DFT results

DFT (PBEsol) run on tetragonal VMoO5 in No. 85, substitutional Ge on the O site (2-fold site), 1-in-20 replacement finished: unit-cell edge length a = 6.591 Å, unit-cell parameter c = 4.296 Å, average bond length at the dopant site (2 nearest neighbors) = 1.914 Å, ΔV_atom/V_atom = -2.708 %
SevenNet-0 (machine-learned potential) run on rhombohedral Mg3N2 in No. 167, (11-20) surface, thickness t = 10.8 Å finished: surface energy per unit area = 1.30 J/m²
r²SCAN+D3(BJ)-ATM run on VMoN2 in P-6m2 finished: V/N = 9.3 Å^3/atom
BLYP run on CaLa4Ag5 in P4/mmm, (110) surface, 7.8 Å film (remark: doubtful: it includes the strain energy of another functional's geometry) finished: surface energy per unit area = 0.65 J/m²
DFT-LDA run on monoclinic Sc5SeS5 in No. 12 finished: mean density of states in a window of roughly ±0.4 eV centred on EF = 0.388 states/eV per atom
DFT (PBEsol) run on tetragonal Sn4PSe3 in No. 139 (remark: without LO-TO splitting) finished: highest Γ-point phonon frequency = 217 cm^-1
DFT (r2SCAN) run on RuCo2Ag in P3m1 finished: unit-cell edge length a = 2.650 Å, unit-cell parameter c = 8.703 Å, theoretical density = 10.25 g/cc, average nearest-neighbor distance ⟨dNN⟩ = 2.502 Å, shortest interatomic contact = 2.409 Å
DFT (PBEsol) run on BaMn2As2O in P4/mmm, neutral H interstitial, 24-atom cell finished: mean density of states in a window of roughly ±0.4 eV centred on EF = 0.581 states/eV per atom, spin polarization around the Fermi energy = -0.95 %, total magnetization of the cell = 0.674 μB, maximum local spin moment = 3.080 μB
DFT (r2SCAN) run on triclinic ordered RbSbS0.5Se1.5 in No. 1, substitutional Cs on the Rb site (next to 1 S and 5 Se), 1-in-8 replacement finished: substitution energy = 0.00 eV
DFT (PBEsol) run on Sc3ZrO in Pm-3m, neutral Sc vacancy, 40-atom cell finished: mean density of states in a window of roughly ±0.4 eV centred on EF = 1.259 states/eV per atom
DFT (PBEsol) run on hexagonal CaY2Ag6 in No. 191 (remark: without LO-TO splitting) finished: highest Γ-point phonon frequency = 178 cm^-1
r²SCAN+SOC run on tetragonal Ru2CuAl3 in No. 129, (100) surface, thickness t = 6.3 Å finished: surface energy per unit area = 1.96 J/m²
DFT (PBEsol) run on tetragonal V2Cr3MoMn6 in No. 107 finished: V/N = 11.3 Å^3/atom
OFR2 run on orthorhombic ordered Mo1.5W0.5CrPdN in No. 69 (remark: doubtful: it includes the strain energy of another functional's geometry) finished: ΔHf = -0.16 eV atom⁻¹
DFT (r2SCAN) run on ordered Sb2S0.5Te2.5, substitutional P on the Te site (site 3 of 3) in a sheet, 1-in-10 replacement (remark: doubtful) finished: substitution energy = 1.11 eV
DFT (r2SCAN) run on tetragonal Nb7Ru in No. 139, (100) surface, thickness t = 9.1 Å finished: average nearest-neighbor distance ⟨dNN⟩ = 2.712 Å, slab thickness between the outermost nuclei = 6.990 Å, shortest interatomic contact = 2.596 Å
OFR2 run on monoclinic ordered TaWSe3.5Te0.5 in No. 6, neutral missing W atom (next to 4 Se and 2 Te), supercell of 24 atoms finished: mean density of states in a window of roughly ±0.4 eV centred on EF = 0.390 states/eV per atom
PBEsol+DMFT run on corundum-type V2O3 in R-3c finished: max. long-lived d moment (PM state) = 1.623 μB, maximum instantaneous local moment of a d shell = 2.059 μB
HSE06+D3 run on trigonal As2Se3 in No. 164, sheet, 3-layer slab finished: cleavage energy = 0.25 J/m²
TASK run on trigonal KRhSe2 in No. 164, (10-10) surface, thickness t = 6.6 Å finished: computed energy gap = 0.59 eV
hybrid DFT (HSE06) run on WTi2VC4, (11-20) film, approximately 8 Å thick, with Hf on the outermost Ti sites finished: work function = 3.74 eV
DFT (PBEsol) run on BaSrPt in P3m1 finished: softest optical mode frequency at q = 0 (negative if unstable) = 75.55 cm^-1
hybrid DFT (HSE06) run on orthorhombic VMo3 in No. 71 finished: mean density of states in a window of roughly ±0.2 eV centred on EF = 0.389 states/eV per atom, mean carrier speed at the Fermi energy = 8.054 10⁵ m/s
hybrid DFT (HSE06) run on akimotoite (MgSiO3) in R-3, Sb substituting for Mg, 1 in 14 finished: computed largest gap near EF = 2.386 eV, computed electronic gap between occupied and empty levels = 2.180 eV, total magnetization of the cell = 1 μB, maximum local spin moment = 0.216 μB; vs experiment: undoped MgSiO3 (enstatite, Pbca): band gap 8.8 eV (300 K, normal-incidence specular reflectance)
hybrid DFT (HSE06) run on monoclinic Hf2CuGe2 in No. 12 (remark: doubtful: it includes the strain energy of another functional's geometry) finished: ΔHf = -0.60 eV atom⁻¹
DFT (r2SCAN) run on Heusler ScPd2Al in No. 225, (110) surface, thickness t = 4.5 Å finished: work function = 3.67 eV
DFT (PBEsol) run on tetragonal Ti2Pd2AlSb in No. 122, (110) surface, thickness t = 4.3 Å finished: surface energy per unit area = 1.70 J/m²
r²SCAN+D3(BJ) run on trigonal Sr2YS3 in No. 164, (10-10) surface, thickness t = 10.5 Å finished: surface energy per unit area = 1.12 J/m²
vdW-DF-C09 run on monoclinic IrPTe in No. 14, (001) surface, thickness t = 6.0 Å finished: work function = 4.67 eV
DFT (PBEsol) run on trigonal ScMnGe in No. 157, neutral Sc-on-Mn antisite defect, pure-element reservoirs, 27-atom supercell finished: E_f = 0.21 eV
MS-B86bl run on tetragonal ordered Hg0.5Zn0.5Te in No. 122, (110) surface, thickness t = 13.4 Å finished: electron affinity = 4.01 eV
DFT (r2SCAN) run on monoclinic Sc2Se3 in No. 11, (010) surface, thickness t = 3.8 Å finished: computed energy gap = 2.12 eV; vs experiment: bulk Sc2Se3 (Fddd): band gap 2.13 eV